According to r2SCAN+rVV10, Cs$_5$Cd$_4$As$_2$Te$_2$I$_3$ (Pmmm) has a density ρ of 5.22 g/cm^3, an energy above the lowest-energy combination of other phases of 13 meV atom⁻¹ and a cohesive energy per atom of 2.61 eV/atom. According to r2SCAN, Ir2Au4Be3 (I4/mmm) has a density ρ of 16.42 g/cm^3, an energy above the lowest-energy combination of other phases of 4 meV atom⁻¹, a cohesive energy per atom of 4.71 eV/atom and a density of states at the Fermi level of 0.23 per eV per atom.